First-principles data

According to r2SCAN meta-GGA, monoclinic CePd2Sn2 [P21/m, no. 11] (remark: the magnetic order is undecided) has a largest atom-resolved magnetic moment of 1.03 Bohr magnetons, a saturation magnetization of 0.11 T, an absolute DOS spin polarization at E_F of 11 % and a ferromagnetic stabilization energy relative to the lowest competing magnetic order of 1 meV per magnetic atom.